crystal  space group  case  theory  remark  result
Bi4Sb2SeTe8  P3m1  neutral Sb interstitial, 45-atom cell  HSE06+D3(BJ)  -  calculated maximum gap around the Fermi energy 0.500 eV; calculated HOMO-LUMO energy gap ΔE$_{HL}$ 0.000 eV
In$_{3}$Pd$_{12}$Pt  No. 123  V$_{In}^{×}$ center (site 2 of 2), 32-site supercell, all Δμ = 0 relative to the elemental phases  DFT-r2SCAN  -  ΔE$_{f}$ 3.54 eV
AlBTa  No. 63  (0 0 1)-oriented surface, d$_{slab}$ = 7.7 Å  DFT-r2SCAN  -  vacuum work function 4.12 eV
Hf$_{2}$N$_{5}$NbZr$_{2}$  No. 44  (0 1 0)-oriented surface, d$_{slab}$ = 4.5 Å  DFT-PBEsol  -  vacuum work function 2.86 eV
ordered Y$_{4}$Ge$_{2.5}$Sn$_{0.5}$  No. 82  -  DFT-HSE06  -  mean density of states in a window of roughly ±0.4 eV centred on E$_{F}$ 0.338 states/eV per atom
Ca2InGaN2  P4mm  Al substituting for Ga, 1 in 4  DFT-PBEsol  -  energy of substitution -0.19 eV
Mn2Fe2PdNi5  Pmmm  -  DFT-PBEsol  -  average distance between Mn and its 12 nearest neighbours 2.524 Å
Rh3Ru4Ti  Pmm2  -  PET-OMat-S (machine-learned potential)  -  compression modulus 248 GPa
Ba$_{2}$MgO$_{6}$Se  No. 225  H$_{i}^{×}$ center, 40-atom simulation cell  PBE0  doubtful: a hybrid seldom loses a moment, so this one has probably kept a false state from its start  calculated maximum gap around the Fermi energy 1.431 eV; calculated HOMO-LUMO energy gap ΔE$_{HL}$ 0.000 eV; net spin magnetisation per cell 0.000 Bohr magnetons; maximum local spin moment 0.000 Bohr magnetons
In$_{2}$NSc$_{6}$  No. 225  Kr$_{i}^{×}$ center, 36-site supercell, all Δμ = 0 relative to the elemental phases  AM05  doubtful: it includes the strain energy of another functional's geometry  ΔE$_{f}$ 5.43 eV
BaV2CoO8  P-3  -  r2SCAN+rVV10  -  average volume per atom 14.1 Å³/atom
InGa2Al4N7  R3m  C substituting for N (site 5 of 7), 1 in 21  DFT (LDA)  doubtful: the moment doesn't fit the electron count, so bands are partly filled on this k-mesh  net spin magnetisation per cell 0.744 Bohr magnetons; maximum local spin moment 0.189 Bohr magnetons
Pb6STe5  P-3m1  -  PET-OMat-S (machine-learned potential)  -  formation energy per atom -0.42 eV/atom
Zn3SeTe2  Pmm2  Sb substituting for Te (site 2 of 3), 1 in 8  DFT-PBEsol  -  energy of substitution 1.43 eV
Co$_{5}$Nb$_{6}$Rh  No. 12  -  GAM  doubtful: it includes the strain energy of another functional's geometry  mixing enthalpy with respect to P2/m NbRh and P2/m NbCo 12.46 meV atom⁻¹
ordered Al$_{0.75}$Ga$_{0.25}$P$_{0.5}$As$_{0.5}$  No. 2  -  DFT (LDA)  -  electron band mass 0.25 mₑ